{"formula": "NbCoSi", "sg": "#216", "xc": "HSE06", "shear modulus (Hill average) [GPa]": 124.6, "Young's modulus (Hill average) [GPa]": 313.6, "elastic constant C11 [GPa]": 386.6, "elastic constant C12 [GPa]": 131.8, "elastic constant C44 [GPa]": 122.7, "Poisson's ratio (Hill average)": 0.259}
{"formula": "Sr2SiO4", "sg": "P21/m", "xc": "rigid-ion Morse (force field)", "shear modulus (Hill average) [GPa]": 17.35, "Young's modulus (Hill average) [GPa]": 46.51, "Poisson's ratio (Hill average)": 0.341, "longitudinal speed of sound in a polycrystal [km/s]": 4.213, "transverse speed of sound in a polycrystal [km/s]": 2.072, "elastic Debye temperature [K]": 276.7}
{"formula": "RaSb2O6", "sg": "P-31m", "xc": "PET-MAD-S 1.6+D3(BJ) (machine-learned potential)", "shear modulus (Hill average) [GPa]": 43.42, "Young's modulus (Hill average) [GPa]": 112.0, "elastic constant C11 [GPa]": 193.3, "elastic constant C12 [GPa]": 90.54, "elastic constant C13 [GPa]": 54.10, "elastic constant C33 [GPa]": 90.97}
{"formula": "BaY₂S₃", "sg": "#164", "xc": "MACE-MPA-0 (machine-learned potential)", "shear modulus (Hill average) [GPa]": 37.73, "Young's modulus (Hill average) [GPa]": 95.56, "elastic constant C11 [GPa]": 117.7, "elastic constant C12 [GPa]": 38.35, "elastic constant C13 [GPa]": 51.39, "elastic constant C33 [GPa]": 96.34}
{"formula": "Ta₃Se₁₂I", "sg": "#128", "xc": "PET-OMat-S (machine-learned potential)", "shear modulus (Hill average) [GPa]": 6.17, "Young's modulus (Hill average) [GPa]": 16.09, "elastic constant C11 [GPa]": 15.57, "elastic constant C12 [GPa]": 8.32, "elastic constant C13 [GPa]": 3.86, "elastic constant C33 [GPa]": 81.81}
{"formula": "CsSrBi", "sg": "#129", "xc": "PBEsol", "shear modulus (Hill average) [GPa]": 7.37, "Young's modulus (Hill average) [GPa]": 18.97, "elastic constant C11 [GPa]": 28.51, "elastic constant C12 [GPa]": 4.78, "elastic constant C13 [GPa]": 10.58}
{"formula": "Rb₂NaCuF₆", "sg": "#225", "xc": "SevenNet-l3i5 (machine-learned potential)", "shear modulus (Hill average) [GPa]": 21.91, "Young's modulus (Hill average) [GPa]": 56.02, "elastic constant C11 [GPa]": 72.69, "elastic constant C12 [GPa]": 26.83, "elastic constant C44 [GPa]": 21.26, "Poisson's ratio (Hill average)": 0.278}
{"formula": "GaAl₄InP₃Sb₃", "sg": "#6", "xc": "PBEsol", "shear modulus (Hill average) [GPa]": 34.39, "Young's modulus (Hill average) [GPa]": 87.51, "highest zone-centre vibration of the computed cell [cm⁻¹]": 419.2, "energy of mixing from GaAl5P3Sb3 and GaIn5P3Sb3 in the Pmm2 structure [meV/atom]": 5.478, "Poisson's ratio (Hill average)": 0.273, "Vickers hardness (empirical estimate) [GPa]": 5.192}
{"formula": "Ta₇W", "sg": "#115", "xc": "PET-OMAD-S (machine-learned potential)", "shear modulus (Hill average) [GPa]": 65.89, "Young's modulus (Hill average) [GPa]": 177.7, "highest zone-centre vibration of the computed cell [cm⁻¹]": 220.8, "energy of mixing from W and Ta in the Pm-3n structure [meV/atom]": -2.769, "Poisson's ratio (Hill average)": 0.348, "longitudinal speed of sound in a polycrystal [km/s]": 4.081}
{"formula": "HfTaAu", "sg": "#129", "xc": "PET-OMAD-S (machine-learned potential)", "shear modulus (Hill average) [GPa]": 57.46, "Young's modulus (Hill average) [GPa]": 153.4, "elastic constant C11 [GPa]": 193.7, "elastic constant C12 [GPa]": 129.3, "elastic constant C13 [GPa]": 131.3, "elastic constant C33 [GPa]": 228.9}
{"formula": "CaGe3S4", "sg": "Pm", "xc": "r2SCAN+rVV10", "remark": "doubtful: this method may have relaxed the cell to another structure than the given one", "shear modulus (Hill average) [GPa]": 29.40, "Young's modulus (Hill average) [GPa]": 72.50}
{"formula": "ZnCdHg₂Te₄", "sg": "#8", "xc": "Stillinger-Weber (force field)", "shear modulus (Hill average) [GPa]": 17.18, "Young's modulus (Hill average) [GPa]": 45.73, "highest zone-centre vibration of the computed cell [cm⁻¹]": 256.9, "energy of mixing from CdHgTe2 and ZnHgTe2 in the P3m1 structure [meV/atom]": 1.035, "Poisson's ratio (Hill average)": 0.331, "longitudinal speed of sound in a polycrystal [km/s]": 3.119}